First-principles data

| compound | symmetry | theory | density [g/cm³] | energy above competing phases [meV/atom] | cohesive energy [eV/atom] | states at Fermi level [per eV per atom] |
|---|---|---|---|---|---|---|
| YGe2VTe6 | No. 43 | r2SCAN | 5.30 | 105 | 3.53 | 0.21 |